* Ti2N (P42/mnm), Ar migration by the interstitial mechanism, at the highest saddle for diffusion along [001], Ar next to 8 Ti and 4 N: r²SCAN lower vibrational energy ħω of Ar perpendicular to the migration path (host atoms fixed) 44 meV, higher vibrational energy ħω of Ar perpendicular to the migration path (host atoms fixed) 44 meV